Compound; Case; Theory; Remark; Shortest Zr-C distance from the solute [Å]; Shortest Zr-Rh distance from the solute [Å]; Shortest Zr-Si distance from the solute [Å]; Bader charge of the Zr solute [e]; Hirshfeld magnetic moment of the Zr solute [μB]; Voronoi volume of the Zr solute [Å³]
Zr at the coincidence-lattice interface between Rh(111) and Si-terminated 3C-SiC(111); minimum-energy site, areal solute density 1/0.75 nm⁻², commensurate 4:3 surface cells, θ = 30°, ε(SiC) = 0.7%, 0.7%; DFT (r2SCAN); an idealized interface, with no sites tried inside the SiC; 2.55; 2.68; 2.84; 1.75; 0.00; 14.6